Calculated properties

TaRu3Ge2 (space group P4/mmm) | HSEsol | atomic volume 13.8 A^3/atom